{"compound": "I_Ru substitutional defect in the outermost plane of the stepped Ru(101̄5) facet", "system": "I moves off-site on relaxation", "method": "rev-vdW-DF2", "height of I above the clean surface's top atoms [Å]": 1.15, "displacement of I from the lattice site [Å]": 1.34, "distance from I to the nearest Ru [Å]": 2.79, "Bader charge of I [e]": -0.20, "largest displacement of a host atom [Å]": 0.10}
{"compound": "O vacancy binding two H atoms in amorphous In-Ga-Zn-O (In:Ga:Zn = 3:1:2)", "method": "DD-PBE0", "remark": "a learned potential made the glass; not checked against measurements; in r2SCAN it would probably ionise first at some sites; a larger cell would probably lower r2SCAN's barrier at some sites", "standard deviation over sites of the lowest single-hop barrier (charge 0, from two H on metals to one H on metal and a hydroxyl) [eV]": 0.26}
{"compound": "pair of neutral Ca and La atoms in vacuum", "system": "lowest potential curve found, separated-atom asymptote set to zero", "method": "scalar-relativistic PBE0", "remark": "not checked against measurements", "interaction energy (1.2 Å apart) [eV]": 81.03, "interaction energy (1.3 Å apart) [eV]": 56.01, "interaction energy (1.4 Å apart) [eV]": 39.42, "interaction energy (1.5 Å apart) [eV]": 27.80, "interaction energy (1.6 Å apart) [eV]": 19.46, "interaction energy (1.8 Å apart) [eV]": 9.311}
{"compound": "CH₂CHCCH* dissociation to CH₂CHCC* + H* at the (321) surface of molybdenum", "method": "rev-vdW-DF2", "remark": "this method missed its lab check", "activation barrier from the adsorbed reactant [eV]": 0.90, "energy of the transition state relative to the gas-phase reactant [eV]": -4.13}
{"compound": "anatase (TiO₂)", "system": "Ru_Ti defect", "method": "HSE06", "remark": "less sure for a partly filled d or f shell; a charge may not be stable; the host's gap is unsure", "transition level above valence band (+3/+2) [eV]": 0.88, "transition level below conduction band (+3/+2) [eV]": 2.81, "transition level above valence band (+2/+1) [eV]": 0.91, "transition level below conduction band (+2/+1) [eV]": 2.77, "transition level above valence band (-1/-2) [eV]": 3.67, "transition level below conduction band (-1/-2) [eV]": 0.01}
{"compound": "electron-attachment-induced fragmentation of vapor-phase PtOCl₂ into PtCl₂⁻ and neutral O", "method": "B2GP-PLYP-D3(BJ)//ωB97X-D3(BJ)", "remark": "not checked against measurements; a ground state's spin is unsure", "thermochemical threshold energy at 0 K [eV]": -1.00}
{"compound": "Si(111) with one H on each top Si atom", "system": "etch step (*Si)SiH2F + HCl(g) → *SiH + SiH2ClF(g) (HCl breaking the last Si-Si back bond), simulation cell with a 1.15 nm² cross-section parallel to the surface", "method": "HSE06-D3(BJ)//r²SCAN+rVV10", "remark": "r2SCAN+rVV10 missed its lab check on barriers", "activation barrier (from the adsorbed state) [eV]": 1.34, "transition-state energy (relative to the separated reactants) [eV]": 1.09, "reverse barrier (from the adsorbed products) [eV]": 1.97}
{"compound": "interstitial Te inside the layer in free-standing monolayer 2H-WTe2", "method": "HSE06", "most stable charge with Fermi level in mid gap [e]": 0.00, "highest stable charge [e]": 1, "lowest stable charge [e]": -1}
{"compound": "monoclinic HfO2", "space_group": "P21/c", "system": "Pd on Hf's site, net spin 1 μB at charge -1 and 0 μB at charge -2, in a metastable form at charge -2", "method": "r2SCAN", "remark": "a lower electronic state was found; the host also self-traps holes; such energies were too low in their lab check", "vertical emission energy if radiative (hole capture at charge -2) [eV]": 1.84, "vertical photoionization energy (hole release from charge -1) [eV]": 3.79}
{"compound": "amorphous GaZnO_x (Ga/Zn = 1/1)", "system": "Zn atom (with a share of the trapped electrons; neighbours O at 2.00, 2.01 and 2.06 Å; nearest metal Ga at 2.56 Å; 1.79 Å from the defect) at an O vacancy (charge 0; the missing O was bonded to 1 Ga and 3 Zn; nearest metals Zn at 1.5 Å, Ga at 1.7 Å, Zn at 1.8 Å, Zn at 2.5 Å and Ga at 3.3 Å)", "method": "r2SCAN", "remark": "not checked against measurements; a learned potential made the glass; with the core hole its sign may differ", "initial-state Zn 1s binding-energy shift (relative to its element's mean in the defect-free film) [eV]": 0.98, "initial-state Zn 1s binding-energy shift (relative to the same atom without the defect) [eV]": 0.65}
{"compound": "process BCl₂(O₂CH)(g) + e⁻ → BCl₂(g) + O₂CH⁺(g, rearranged) + 2e⁻", "method": "CCSD(T)//ωB97X-D3(BJ)", "remark": "not checked against measurements", "thermochemical threshold energy at 0 K [eV]": 13.13}
{"compound": "cation-codoped polar orthorhombic ZrO₂ containing Lu (12.5% of cation sites) and Nb (12.5% of cation sites)", "system": "stress-free, one SQS (Zr₂₄Lu₄Nb₄O₆₄), homogeneous switching, polar layers become spacers and spacers become polar", "method": "r²SCAN+rVV10", "remark": "another path to the same state is lower", "volume per cation site (at the transition state) [Å³]": 36.44, "computed band gap (at the transition state) [eV]": 3.92}